## monoclinic ZrO2, F_O-Ti_Zr, charge -1, spin 1, on the O site with 3 Zr at a mean 2.09 Å, about C1 symmetry, nucleus: Zr with 7 O at 2.09 to 2.27 Å, 3.28 Å from the atom with the most spin
DD-PBE0 on HSE06 geometries results
remark: hardly checked against measurements for such a metal; the isotropic part lacks core polarization
anisotropic component (A∥ − A_iso)/2 of the ⁹¹Zr hyperfine tensor: -0.64 MHz

## HfZrO4 [Pc], W on Hf's site, polar orthorhombic phase, Hf and Zr in alternate (001) planes, charge +1, spin 1/2, about C1 symmetry, nucleus: Zr with 7 O at 2.03 to 2.28 Å, 3.49 Å from the atom with the most spin
DD-PBE0 on HSE06 geometries results
remark: hardly checked against measurements for such a metal; the isotropic part lacks core polarization
anisotropic component (A∥ − A_iso)/2 of the ⁹¹Zr hyperfine tensor: -0.36 MHz